near-interface oxygen vacancy at Al₂O₃/4H-SiC(0001), 5.4 Å into the amorphous Al2O3 from interface 1, the Si face, (0001), of 4H-SiC against Al2O3, at a site bonded to 3 Al, Fermi level at the VBM of 4H-SiC, against O2 molecules by HISS (remark: one site in one model; not checked against measurements) → formation energy (charge +1) 6.94 eV, formation energy (charge 0) 7.20 eV
NH adsorbate on Mo(110) by optB88-vdW//rev-vdW-DF2 (remark: the same calculation in rev-vdW-DF2 missed its lab check) → formation energy (against NH3(g) and H2(g)) -1.49 eV
SiBrN(CH₃)₂ on the Mo/Si-terminated (110) surface of tetragonal MoSi₂ by RPBE//rev-vdW-DF2 (remark: the same calculation in rev-vdW-DF2 missed its lab check) → formation energy (against CH4(g), NH3(g), SiH4(g), HBr(g) and H2(g)) 0.80 eV
RuF on SiF/Ru(0001) at a precoverage of 7.9 SiF/nm², 1.02 nm² cell by r²SCAN+rVV10//rev-vdW-DF2 (remark: the same calculation in rev-vdW-DF2 missed its lab check on clean surfaces; the layer rearranges into a lower form than its reference; the search may have missed a lower arrangement of the layer) → formation energy (against Ru(s), HF(g) and H2(g)) 0.61 eV, change in adsorption energy from the clean surface (positive if weaker) 0.43 eV
H₂ molecule at an interstitial site in amorphous InGaZnO with an In:Ga:Zn ratio of 1:1:4, mean over sites beside voids, Fermi level at the conduction band minimum, against H2 gas by DD-PBE0 (remark: a learned potential made the glass; not checked against measurements) → formation energy (charge 0, where H2 stays whole) 0.21 eV
O interstitial near the interfaces of a HfO₂/SiO₂/Si(001) gate stack, 1.1 Å into the amorphous SiO2 from interface 1, the upper (001) face of Si against SiO2, bonded to 2 Si at charge 0, bonded to 2 Si at charge -2, Fermi level at the VBM of Si, against O2 molecules by hybrid DFT (HSE06) (remark: one site in one model; the defect moves or rebonds away from this site; not converged with the cell's size; its depth differs with its charge; not checked against measurements) → formation energy (charge -2) -1.73 eV
one extra H2O molecule (intact or dissociated into two OH groups) in amorphous In-Ga-Zn-O (In:Ga:Zn = 1:3:2), at a site beside a void where it rests at charge 0 as two hydroxyls, with O bonded to Zn at 1.94 Å, In at 2.14 Å, Zn at 2.39 Å, and O bonded to Zn at 2.04 Å, In at 2.18 Å, In at 2.42 Å, Fermi level at the conduction band minimum, against water vapour by HISS (remark: a learned potential made the glass; not checked against measurements, and a related check on crystals missed; without dispersion; one site in one model) → formation energy (charge 0) -1.03 eV
Ti(N(CH3)2)Cl adsorbed on Al-terminated Al3Ti(110) by RPBE//rev-vdW-DF2 (remark: the same calculation in rev-vdW-DF2 missed its lab check; the program warned about an electronic state) → formation energy (against Ti(s), CH4(g), NH3(g), HCl(g) and H2(g)) 0.02 eV
Ta(HI)NI2 adsorbed on N-terminated ε-TaN(10-11) by rev-vdW-DF2 (remark: this method missed its lab check; some starts fell apart, so it may be short-lived) → formation energy (against Ta(s), HI(g), NH3(g) and H2(g)) -6.04 eV
N₂ molecule at an interstitial site in amorphous InGaZnO with an In:Ga:Zn ratio of 2:1:3, at a site beside a void where it rests at charge 0 as an N2 molecule, with N bonded to no metal, and N bonded to Zn at 2.20 Å, Fermi level at the conduction band minimum, against N2 gas by HISS (remark: a learned potential made the glass; not checked against measurements; without dispersion; one site in one model) → formation energy (charge 0) 1.74 eV
SiH₂F on Si-terminated RhSi(011) in the MnP structure, indexed with b < a < c by rev-vdW-DF2 (remark: this method missed its lab check; some starts fell apart, so it may be short-lived) → formation energy (against HF(g), SiH4(g) and H2(g)) -2.33 eV
COOH adsorbed on Ni-terminated δ-Ni2Si(100) (axes b < a < c) by RPBE//rev-vdW-DF2 (remark: the same calculation in rev-vdW-DF2 missed its lab check) → formation energy (against H2O(g), CH4(g) and H2(g)) 1.98 eV
Sc(cyclo[CCHCHCHCH])Cp2 adsorbed on Al/Sc-terminated Al3Sc(111) by r²SCAN+rVV10//rev-vdW-DF2 (remark: the same calculation in rev-vdW-DF2 missed its lab check; the surface itself rearranges) → formation energy (against Sc(s), CH4(g) and H2(g)) 14.73 eV
CHCH2OH adsorbed on Co(0001) by optB88-vdW//rev-vdW-DF2 (remark: the same calculation in rev-vdW-DF2 missed its lab check) → formation energy (against CH4(g), H2O(g) and H2(g)) 2.07 eV
Rh(CF3C(O)CC(CF3)O)(CO)2 adsorbed on Rh(111) by RPBE//rev-vdW-DF2 (remark: the same calculation in rev-vdW-DF2 missed its lab check) → formation energy (against Rh(s), CH4(g), H2O(g), HF(g) and H2(g)) 15.76 eV
CHCCHCHCHC adsorbate on Ir(111) by r²SCAN+rVV10//rev-vdW-DF2 (remark: the same calculation in rev-vdW-DF2 missed its lab check) → formation energy (against CH4(g) and H2(g)) 5.74 eV